Simulation summary

* Sr3Mg2P4 (C2/m): vdW-DF2 E_form -1.1 eV atom⁻¹
* Al₄CuGe₂La (R3̄m): vdW-DF E_form -0.4 eV atom⁻¹